Relaxed structures from a DFT study of Ru on Ge's site in GeO2 (P42/mnm)

They can include metastable forms and reference structures, such as a clean host or a free molecule. Learned potentials proposed many of the starting structures, and made any amorphous part.

A periodic cell (Ge47O96Ru, charge -1, net moment 1 μB), relaxed in HSE06:
144
Lattice="0 8.8233 8.6103 8.8233 0 -8.6103 0 8.8233 -8.6103" pbc="T T T"
O 7.463 7.47 -14.346
Ge 8.815 8.831 -14.348
O 7.963 9.683 -12.915
Ge 8.822 4.41 -11.474
O 7.475 7.468 -11.481
Ge 4.413 8.824 -11.487
O 5.766 10.178 -11.484
O 7.469 11.881 -11.484
Ge 8.822 13.234 -11.487
O 5.293 7.988 -10.064
O 3.576 9.705 -10.064
O 7.942 14.07 -10.064
O 7.968 5.266 -10.041
Ge 6.617 6.623 -10.047
O 7.969 9.677 -10.047
Ge 6.617 11.029 -10.043
O 5.266 12.381 -10.047
O 3.093 7.505 -8.728
O 7.473 3.062 -8.614
Ge 8.82 4.409 -8.608
O 5.772 5.765 -8.615
O 7.472 7.474 -8.608
Ge 4.397 8.809 -8.623
Ge 8.822 8.824 -8.61
O 5.762 10.174 -8.609
O 3.063 11.884 -8.608
O 7.472 11.884 -8.609
Ge 4.413 13.234 -8.61
O 5.763 14.584 -8.608
O 7.949 0.875 -7.175
Ge 6.617 2.206 -7.175
O 5.286 3.537 -7.175
O 3.605 5.218 -7.175
O 7.968 5.267 -7.175
Ru 2.206 6.617 -7.175
Ge 6.609 6.623 -7.175
O 0.807 8.017 -7.175
O 5.258 7.965 -7.175
O 3.554 9.67 -7.175
O 7.97 9.677 -7.175
Ge 2.211 11.02 -7.175
Ge 6.617 11.029 -7.175
O 5.265 12.381 -7.175
O 7.977 14.093 -7.175
Ge 6.626 15.436 -7.175
O 5.762 1.35 -5.736
O 3.059 3.051 -5.736
O 7.473 3.062 -5.736
Ge 4.42 4.404 -5.738
Ge 8.82 4.409 -5.742
O 5.772 5.765 -5.736
O 7.472 7.474 -5.742
Ge 4.397 8.809 -5.727
Ge 8.822 8.824 -5.741
O 1.353 10.184 -5.736
O 5.762 10.174 -5.741
O 3.063 11.884 -5.742
O 7.472 11.884 -5.741
Ge 4.413 13.234 -5.741
O 5.763 14.584 -5.742
O 1.318 5.73 -5.622
O 3.093 7.505 -5.622
Ge 6.617 2.206 -4.305
O 5.272 3.552 -4.305
O 3.57 5.253 -4.295
O 7.968 5.266 -4.31
Ge 2.206 6.618 -4.287
Ge 6.617 6.623 -4.304
O 0.841 7.982 -4.295
O 5.293 7.988 -4.286
O 3.576 9.705 -4.286
O 7.969 9.677 -4.304
Ge 2.212 11.029 -4.304
Ge 6.617 11.029 -4.307
O 0.854 12.38 -4.31
O 5.266 12.381 -4.304
O 3.56 14.087 -4.311
O 7.942 14.07 -4.286
Ge 6.618 15.435 -4.304
O 5.267 16.792 -4.31
O 3.057 3.063 -2.871
Ge 4.412 4.412 -2.871
O 5.76 5.767 -2.871
O 7.475 7.468 -2.869
Ge 0 8.823 -2.871
Ge 4.413 8.824 -2.864
O 1.355 10.172 -2.871
O 5.766 10.178 -2.866
O 3.057 11.886 -2.869
O 7.469 11.881 -2.866
Ge 4.412 13.235 -2.869
O 1.351 14.586 -2.896
O 5.76 14.59 -2.869
O 3.061 16.296 -2.896
O 1.351 5.763 -2.844
O 3.061 7.472 -2.844
O 0.835 12.353 -1.454
Ge 2.206 15.441 -1.454
Ge 2.212 2.205 -1.437
O 0.854 3.557 -1.43
O 3.56 5.263 -1.429
Ge 2.206 6.618 -1.426
Ge 6.618 6.612 -1.437
O 0.852 7.972 -1.429
O 5.267 7.969 -1.43
O 3.557 9.678 -1.43
O 7.963 9.683 -1.436
Ge 2.2 11.03 -1.437
Ge 6.617 11.029 -1.436
O 5.272 12.375 -1.436
O 3.57 14.076 -1.446
O 0.841 16.805 -1.446
O 1.318 14.553 -0.118
O 1.353 1.36 -0.005
O 1.352 5.763 0.006
O 3.06 7.472 0.006
O 7.463 7.47 -0.005
Ge 4.415 8.826 0.002
Ge 8.815 8.831 -0.002
O 1.349 10.174 0.002
O 5.762 10.173 -0.004
O 3.059 11.875 -0.005
Ge 0.015 13.25 -0.013
Ge 4.42 13.227 -0.002
O 0.855 3.557 1.435
O 3.558 5.265 1.435
Ge 2.206 6.618 1.435
O 0.854 7.97 1.435
O 5.266 7.968 1.435
O 3.557 9.678 1.435
Ge 2.201 11.038 1.435
O 0.858 12.388 1.435
O 1.352 5.763 2.864
O 3.06 7.472 2.864
Ge 4.415 8.826 2.868
O 1.349 10.174 2.868
Ge 0.015 13.25 2.883
Ge 2.206 6.617 4.296
O 0.852 7.972 4.299
O 3.557 9.678 4.301
Ge 2.2 11.03 4.307
O 0.835 12.353 4.324
Ge 0 8.823 5.741
O 1.355 10.172 5.741

A periodic cell (Ge47O96Ru, net moment 2 μB), relaxed in HSE06:
144
Lattice="0 8.8233 8.6103 8.8233 0 -8.6103 0 8.8233 -8.6103" pbc="T T T"
O 7.463 7.463 -14.341
O 7.97 5.267 -12.914
Ge 6.617 6.617 -12.91
O 5.267 7.97 -12.914
O 7.968 9.679 -12.889
Ge 8.821 4.41 -11.482
O 7.469 7.469 -11.472
Ge 4.411 8.821 -11.482
O 5.76 10.177 -11.476
O 7.469 11.886 -11.476
O 7.968 5.261 -10.043
Ge 6.616 6.616 -10.043
O 5.261 7.968 -10.043
O 3.555 9.678 -10.047
O 7.968 9.678 -10.038
Ge 6.615 11.032 -10.043
O 5.265 12.382 -10.045
O 7.968 14.091 -10.047
O 7.48 3.045 -8.61
Ge 4.412 4.412 -8.61
O 5.762 5.762 -8.61
O 3.045 7.48 -8.61
O 7.47 7.47 -8.61
Ge 4.407 8.823 -8.61
O 5.76 10.177 -8.61
O 7.469 11.886 -8.61
Ge 6.616 2.207 -7.167
O 5.266 3.558 -7.176
O 3.558 5.266 -7.177
O 7.968 5.261 -7.177
Ge 2.207 6.616 -7.167
Ge 6.616 6.616 -7.177
O 5.261 7.968 -7.177
O 3.555 9.678 -7.173
O 7.968 9.678 -7.182
Ge 2.22 11.043 -7.163
Ge 6.615 11.032 -7.177
O 5.265 12.382 -7.176
O 7.968 14.092 -7.173
Ge 6.603 15.427 -7.163
O 7.955 0.868 -7.094
O 0.868 7.955 -7.094
O 5.753 1.359 -5.73
O 3.061 3.061 -5.742
O 7.464 3.07 -5.73
Ge 4.412 4.412 -5.74
Ge 8.821 4.41 -5.739
O 1.359 5.753 -5.73
O 5.763 5.763 -5.742
O 3.07 7.464 -5.73
O 7.469 7.469 -5.748
Ge 0 8.823 -5.697
Ge 4.41 8.821 -5.739
O 1.36 10.183 -5.731
O 5.76 10.177 -5.745
O 3.065 11.888 -5.734
O 7.469 11.886 -5.745
Ge 4.412 13.235 -5.739
O 5.758 14.581 -5.734
Ge 6.614 2.209 -4.299
O 5.264 3.559 -4.304
O 3.559 5.264 -4.304
O 7.97 5.267 -4.306
Ge 2.209 6.614 -4.299
Ge 6.617 6.617 -4.311
O 0.855 7.968 -4.279
O 5.267 7.97 -4.306
O 3.556 9.676 -4.304
O 7.968 9.679 -4.331
Ge 2.206 11.029 -4.299
Ge 6.614 11.032 -4.311
O 0.853 12.379 -4.304
O 5.264 12.382 -4.306
O 3.559 14.088 -4.306
O 3.065 3.065 -2.876
Ge 4.412 4.412 -2.871
O 1.354 5.76 -2.866
O 5.758 5.758 -2.876
O 3.063 7.469 -2.866
O 7.463 7.463 -2.88
Ge 0 8.823 -2.853
Ge 4.413 8.825 -2.871
O 1.354 10.177 -2.862
O 5.753 10.183 -2.88
O 3.061 11.884 -2.868
O 7.464 11.893 -2.88
Ge 0.002 13.236 -2.871
Ge 4.412 13.235 -2.871
O 1.359 14.576 -2.88
O 5.763 14.586 -2.868
O 3.07 16.287 -2.88
O 7.955 9.692 -1.516
O 0.868 16.778 -1.516
Ge 2.22 2.22 -1.448
O 0.855 3.555 -1.437
O 3.559 5.265 -1.435
Ge 2.208 6.615 -1.433
Ge 6.603 6.603 -1.448
O 0.855 7.968 -1.428
O 5.268 7.968 -1.437
O 3.562 9.678 -1.433
Ge 2.207 11.03 -1.433
Ge 6.616 11.031 -1.444
O 0.855 12.385 -1.433
O 5.266 12.381 -1.434
O 3.558 14.089 -1.434
Ge 2.207 15.439 -1.444
Ru 0 0 0
O 1.376 1.376 0
O 3.065 3.065 0
Ge -0.001 4.407 0
Ge 4.412 4.412 0
O 1.354 5.76 0
O 5.758 5.758 0
O 7.447 7.447 0
O 3.063 7.469 0
Ge 0 8.823 0
Ge 4.416 8.824 0
O 1.354 10.177 0
O 5.778 10.167 0
O 3.061 11.884 0
Ge 0 13.239 0
O 1.344 14.601 0
O 0.855 3.555 1.437
O 3.559 5.265 1.435
Ge 2.208 6.615 1.433
O 0.855 7.968 1.428
O 5.268 7.968 1.437
O 3.562 9.678 1.433
Ge 2.207 11.03 1.433
O 0.855 12.385 1.433
O 1.354 5.76 2.866
O 3.063 7.469 2.866
Ge 0 8.823 2.853
Ge 4.413 8.825 2.871
O 1.354 10.177 2.862
Ge 0.002 13.236 2.871
Ge 2.209 6.614 4.299
O 0.855 7.968 4.279
O 3.556 9.676 4.304
Ge 2.206 11.029 4.299
O 0.853 12.379 4.304
Ge 0 8.823 5.697
O 1.36 10.183 5.731

A periodic cell (Ge47O96Ru, charge +1, net moment 3 μB), relaxed in HSE06:
144
Lattice="0 8.8233 8.6103 8.8233 0 -8.6103 0 8.8233 -8.6103" pbc="T T T"
O 7.471 7.471 -14.349
Ge 8.819 8.819 -14.345
Ge 6.617 6.617 -12.915
O 7.966 9.675 -12.913
Ge 6.619 11.028 -12.916
Ge 8.803 4.432 -11.498
O 7.469 7.469 -11.482
Ge 4.432 8.803 -11.498
Ge 8.821 8.821 -11.479
O 5.755 10.174 -11.48
O 7.465 11.883 -11.479
Ge 8.822 13.236 -11.477
O 7.968 5.267 -10.045
Ge 6.617 6.617 -10.045
O 5.267 7.968 -10.045
O 3.574 9.661 -10.045
O 7.965 9.673 -10.045
Ge 6.62 11.025 -10.045
O 5.254 12.378 -10.045
O 7.965 14.093 -10.045
O 7.48 3.061 -8.611
Ge 4.414 4.414 -8.612
Ge 8.803 4.432 -8.593
O 5.765 5.765 -8.609
O 3.061 7.48 -8.611
O 7.469 7.469 -8.609
Ge 4.432 8.803 -8.593
Ge 8.821 8.821 -8.612
O 1.346 10.169 -8.573
O 5.755 10.174 -8.611
O 3.065 11.889 -8.573
O 7.465 11.883 -8.612
Ge 8.822 13.236 -8.613
Ge 4.445 13.268 -8.605
Ge 8.789 17.613 -8.606
O 7.97 0.852 -7.175
Ge 6.616 2.207 -7.175
O 5.269 3.56 -7.178
O 3.56 5.269 -7.178
O 7.968 5.266 -7.164
Ge 2.207 6.616 -7.175
Ge 6.617 6.617 -7.176
O 0.852 7.97 -7.175
O 5.266 7.968 -7.164
O 3.553 9.681 -7.174
O 7.966 9.675 -7.178
Ge 6.619 11.028 -7.175
O 5.264 12.383 -7.175
O 7.968 14.09 -7.178
Ge 6.617 15.441 -7.164
Ge 2.206 11.029 -7.114
O 3.062 3.062 -5.763
O 5.761 1.354 -5.741
O 7.474 3.058 -5.74
Ge 4.416 4.416 -5.745
O 1.354 5.761 -5.741
O 5.764 5.764 -5.742
O 3.058 7.474 -5.74
O 7.471 7.471 -5.742
Ge 4.409 8.826 -5.73
Ge 8.819 8.819 -5.745
O 1.35 10.173 -5.718
O 5.761 10.177 -5.74
O 3.062 11.885 -5.718
O 7.474 11.881 -5.741
Ge 4.416 13.239 -5.735
O 5.764 14.587 -5.739
O 3.553 0.858 -4.306
O 0.858 3.553 -4.306
O 5.264 3.56 -4.305
O 3.56 5.264 -4.305
O 7.968 5.267 -4.302
Ge 2.204 6.619 -4.306
Ge 6.617 6.617 -4.316
O 0.852 7.966 -4.303
O 5.267 7.968 -4.302
O 3.558 9.677 -4.298
O 7.97 9.675 -4.305
Ge 2.206 11.029 -4.282
Ge 6.616 11.03 -4.306
O 0.854 12.381 -4.297
O 5.269 12.383 -4.303
O 3.56 14.092 -4.303
O 7.968 14.09 -4.316
Ge 2.207 15.44 -4.306
O 5.266 16.792 -4.316
O 3.065 3.065 -2.908
Ge 4.445 4.445 -2.875
O 1.351 5.755 -2.87
O 5.77 5.77 -2.871
O 3.06 7.465 -2.869
O 7.465 7.465 -2.871
Ge 4.413 8.822 -2.867
Ge 8.789 8.789 -2.875
O 1.35 10.174 -2.863
O 5.77 10.175 -2.869
O 3.061 11.884 -2.863
O 7.48 11.884 -2.87
Ge 4.414 13.237 -2.869
O 1.351 14.594 -2.869
O 5.765 14.589 -2.871
O 3.061 16.303 -2.87
Ru 2.206 2.206 -1.435
O 0.838 3.574 -1.435
O 3.555 5.254 -1.435
Ge 2.201 6.62 -1.435
Ge 6.617 6.617 -1.435
O 0.85 7.965 -1.435
O 5.27 7.965 -1.435
O 3.561 9.674 -1.435
O 7.981 9.68 -1.435
Ge 2.206 11.029 -1.435
Ge 6.615 11.034 -1.435
O 0.851 12.384 -1.435
O 5.27 12.385 -1.435
O 3.562 14.093 -1.435
Ge 2.21 15.438 -1.435
O 0.857 16.804 -1.435
O 1.351 5.755 0
O 5.77 5.77 0.001
O 3.06 7.465 -0.001
O 7.465 7.465 0.001
Ge 4.413 8.822 -0.003
O 1.35 10.174 -0.007
O 5.77 10.175 -0.001
O 3.061 11.884 -0.007
O 1.351 14.594 -0.001
O 0.858 3.553 1.436
O 3.56 5.264 1.435
Ge 2.204 6.618 1.436
O 0.852 7.966 1.433
O 5.267 7.968 1.432
O 3.558 9.677 1.427
Ge 2.206 11.029 1.412
O 0.854 12.381 1.427
O 1.35 10.173 2.848
Ge 0.003 4.409 2.88
O 1.354 5.761 2.871
O 3.058 7.474 2.87
Ge 4.409 8.826 2.86
Ge 0.003 13.232 2.86
Ge 2.206 11.029 4.244
O 0.852 7.97 4.305
O 1.346 10.169 5.703

A periodic cell (Ge47O96Ru, net moment 2 μB), relaxed in HSE06:
144
Lattice="0 8.8233 8.6103 8.8233 0 -8.6103 0 8.8233 -8.6103" pbc="T T T"
Ge 8.822 8.821 -17.214
O 7.47 7.47 -14.351
Ge 8.82 8.82 -14.346
O 7.966 9.675 -12.913
Ge 8.809 4.426 -11.495
O 7.471 7.471 -11.483
Ge 4.426 8.809 -11.495
Ge 8.821 8.82 -11.48
O 5.761 10.174 -11.484
O 7.467 11.884 -11.48
Ge 8.822 13.236 -11.479
O 7.963 5.272 -10.047
Ge 6.617 6.617 -10.047
O 5.272 7.963 -10.047
O 3.582 9.653 -10.047
O 7.966 9.675 -10.047
Ge 6.613 11.029 -10.047
O 5.251 12.372 -10.047
O 7.968 14.09 -10.047
O 7.474 3.061 -8.61
Ge 4.415 4.414 -8.614
Ge 8.809 4.426 -8.598
O 5.764 5.764 -8.61
O 3.061 7.474 -8.61
O 7.471 7.471 -8.61
Ge 4.426 8.809 -8.598
Ge 8.821 8.82 -8.614
O 5.761 10.174 -8.61
O 7.467 11.884 -8.614
Ge 4.413 13.236 -8.603
Ge 8.822 13.236 -8.614
O 1.338 10.161 -8.53
O 3.074 11.897 -8.53
O 7.959 0.846 -7.167
Ge 6.619 2.204 -7.175
O 5.269 3.559 -7.181
O 3.559 5.268 -7.181
O 7.964 5.271 -7.17
Ge 2.204 6.618 -7.175
Ge 6.617 6.617 -7.175
O 0.847 7.959 -7.167
O 5.271 7.964 -7.17
O 3.565 9.669 -7.167
O 7.966 9.675 -7.181
Ge 6.617 11.031 -7.175
O 5.276 12.388 -7.167
O 7.968 14.09 -7.179
Ge 6.618 15.441 -7.176
Ge 2.206 11.029 -7.134
O 3.061 3.061 -5.768
O 5.762 1.353 -5.743
O 7.473 3.058 -5.74
Ge 4.415 4.415 -5.748
O 1.353 5.762 -5.743
O 5.765 5.765 -5.742
O 3.059 7.473 -5.74
O 7.47 7.47 -5.742
Ge 4.412 8.823 -5.735
Ge 8.82 8.82 -5.748
O 1.351 10.174 -5.715
O 5.762 10.176 -5.74
O 3.061 11.884 -5.715
O 7.473 11.882 -5.743
Ge 4.415 13.238 -5.735
O 5.765 14.588 -5.741
Ge 6.617 2.208 -4.308
O 5.276 3.565 -4.316
O 3.565 5.276 -4.316
O 7.968 5.266 -4.304
Ge 2.208 6.616 -4.308
Ge 6.618 6.617 -4.307
O 0.852 7.966 -4.302
O 5.267 7.968 -4.304
O 3.559 9.675 -4.298
O 7.959 9.67 -4.316
Ge 2.206 11.029 -4.289
Ge 6.619 11.027 -4.308
O 0.852 12.382 -4.298
O 5.269 12.382 -4.302
O 3.559 14.092 -4.302
O 7.964 14.094 -4.313
Ge 6.618 15.441 -4.308
O 5.271 16.787 -4.313
O 3.074 3.074 -2.953
Ge 4.413 4.413 -2.88
O 1.351 5.761 -2.873
O 5.764 5.763 -2.87
O 3.061 7.466 -2.869
O 7.471 7.471 -2.87
Ge 4.413 8.822 -2.869
Ge 8.822 8.821 -2.88
O 1.351 10.174 -2.864
O 5.768 10.174 -2.869
O 3.061 11.884 -2.864
O 7.474 11.884 -2.873
Ge 4.415 13.238 -2.869
O 1.351 14.591 -2.869
O 5.764 14.587 -2.872
O 3.061 16.297 -2.873
Ru 2.206 2.206 -1.436
O 0.83 3.581 -1.436
O 3.549 5.251 -1.436
Ge 2.206 6.613 -1.436
Ge 6.618 6.617 -1.436
O 0.852 7.966 -1.436
O 5.267 7.968 -1.436
O 3.559 9.675 -1.436
O 7.984 9.685 -1.436
Ge 2.206 11.029 -1.436
Ge 6.622 11.028 -1.436
O 0.852 12.382 -1.436
O 5.269 12.383 -1.436
O 3.56 14.092 -1.436
Ge 2.206 15.445 -1.436
O 0.863 16.807 -1.436
O 1.351 5.761 0.001
O 5.764 5.763 -0.003
O 3.061 7.466 -0.003
O 7.471 7.471 -0.003
Ge 4.413 8.822 -0.003
O 1.351 10.174 -0.008
O 5.768 10.174 -0.003
O 3.061 11.884 -0.008
O 1.351 14.591 -0.003
O 0.846 3.565 1.444
O 3.565 5.276 1.444
Ge 2.208 6.616 1.435
O 0.852 7.966 1.43
O 5.267 7.968 1.431
O 3.559 9.675 1.426
Ge 2.206 11.029 1.417
O 0.852 12.382 1.426
O 1.351 10.174 2.843
Ge 0 4.411 2.875
O 1.353 5.762 2.87
O 3.059 7.472 2.868
Ge 4.412 8.823 2.863
Ge 0 13.235 2.863
Ge 2.204 6.618 4.303
O 0.847 7.959 4.294
O 3.565 9.669 4.294
Ge 2.206 11.029 4.261
O 0.846 12.389 4.294
O 1.338 10.161 5.658

A periodic cell (Ge47O96Ru, charge -1, net moment 1 μB), relaxed in HSE06:
144
Lattice="0 8.8233 8.6103 8.8233 0 -8.6103 0 8.8233 -8.6103" pbc="T T T"
O 7.459 7.458 -14.341
O 7.972 5.269 -12.917
O 5.269 7.972 -12.917
O 7.968 9.678 -12.891
Ge 6.616 11.03 -12.91
Ge 8.818 4.411 -11.483
O 7.469 7.469 -11.475
Ge 4.411 8.817 -11.483
O 5.762 10.175 -11.477
O 7.472 11.884 -11.477
O 3.566 9.676 -10.051
O 7.971 14.081 -10.051
O 7.967 5.267 -10.044
Ge 6.617 6.616 -10.046
O 5.267 7.966 -10.044
O 7.969 9.677 -10.041
Ge 6.615 11.032 -10.044
O 5.267 12.379 -10.049
O 7.475 3.052 -8.612
Ge 4.412 4.411 -8.612
Ge 8.818 4.403 -8.612
O 5.764 5.764 -8.612
O 3.052 7.475 -8.612
O 7.471 7.471 -8.612
Ge 4.403 8.818 -8.612
O 5.763 10.174 -8.612
O 7.472 11.884 -8.612
Ge 6.632 2.191 -7.164
O 5.267 3.556 -7.177
O 3.557 5.267 -7.177
O 7.967 5.267 -7.179
Ge 2.191 6.632 -7.163
Ge 6.617 6.616 -7.177
O 5.267 7.966 -7.179
O 3.566 9.676 -7.172
O 7.969 9.677 -7.182
Ge 2.214 11.037 -7.175
Ge 6.615 11.032 -7.179
O 5.267 12.379 -7.174
O 7.971 14.081 -7.172
Ge 6.61 15.433 -7.175
O 7.936 0.887 -7.059
O 0.888 7.936 -7.058
O 5.736 1.37 -5.722
O 3.06 3.06 -5.74
O 7.453 3.087 -5.722
Ge 4.412 4.411 -5.743
Ge 8.818 4.411 -5.74
O 1.371 5.736 -5.722
O 5.764 5.763 -5.74
O 3.087 7.452 -5.722
O 7.469 7.469 -5.748
Ge 0 8.823 -5.723
Ge 4.411 8.817 -5.74
O 1.365 10.188 -5.731
O 5.762 10.175 -5.746
O 3.066 11.889 -5.741
O 7.472 11.884 -5.746
Ge 4.412 13.235 -5.741
O 5.758 14.581 -5.741
Ge 2.206 2.206 -4.305
O 5.264 3.56 -4.302
O 3.56 5.263 -4.302
O 7.972 5.269 -4.306
Ge 2.207 6.616 -4.3
Ge 6.617 6.617 -4.305
O 0.855 7.968 -4.28
O 5.269 7.972 -4.306
O 3.554 9.674 -4.307
O 7.968 9.678 -4.333
Ge 2.206 11.029 -4.307
Ge 6.616 11.03 -4.313
O 0.851 12.377 -4.307
O 5.263 12.383 -4.31
O 3.56 14.086 -4.31
Ge 6.617 15.44 -4.307
O 3.066 3.066 -2.872
Ge 4.412 4.411 -2.872
O 1.352 5.762 -2.866
O 5.758 5.757 -2.872
O 3.061 7.471 -2.866
O 7.459 7.458 -2.882
Ge 0 8.823 -2.862
Ge 4.413 8.829 -2.873
O 1.355 10.177 -2.865
O 5.736 10.194 -2.89
O 3.06 11.883 -2.873
O 7.453 11.91 -2.89
Ge 0.006 13.236 -2.873
Ge 4.412 13.235 -2.869
O 1.371 14.559 -2.89
O 5.764 14.587 -2.873
O 3.087 16.276 -2.89
O 7.936 9.711 -1.554
O 0.888 16.759 -1.554
Ge 2.214 2.214 -1.438
O 0.853 3.566 -1.441
O 3.556 5.267 -1.439
Ge 2.209 6.614 -1.434
Ge 6.61 6.609 -1.438
O 0.854 7.969 -1.43
O 5.258 7.97 -1.441
O 3.557 9.68 -1.434
Ge 2.207 11.03 -1.436
Ge 6.632 11.014 -1.449
O 0.857 12.38 -1.434
O 5.267 12.38 -1.435
O 3.557 14.09 -1.435
Ge 2.191 15.455 -1.449
Ru 0 0 -0.001
O 1.4 1.399 -0.001
O 3.08 3.08 -0.001
Ge 4.412 4.411 -0.001
O 5.743 5.743 -0.001
O 1.351 5.763 -0.001
O 7.424 7.424 -0.001
O 3.061 7.472 -0.001
Ge 0 8.823 -0.001
Ge 4.421 8.829 -0.001
O 1.352 10.175 -0.001
O 5.771 10.171 -0.001
O 3.059 11.882 -0.001
Ge 0.006 13.244 -0.001
O 1.348 14.594 -0.001
O 0.853 3.566 1.439
O 3.556 5.267 1.436
Ge 2.209 6.614 1.432
O 0.854 7.969 1.428
O 5.258 7.97 1.439
O 3.557 9.68 1.432
Ge 2.207 11.03 1.433
O 0.857 12.38 1.432
O 1.352 5.762 2.864
O 3.061 7.471 2.864
Ge 0 8.823 2.859
Ge 4.413 8.829 2.87
O 1.354 10.177 2.863
Ge 0.006 13.236 2.87
Ge 2.207 6.616 4.298
O 0.855 7.968 4.278
O 3.554 9.674 4.305
O 0.851 12.377 4.305
Ge 0 8.823 5.721
O 1.365 10.188 5.728
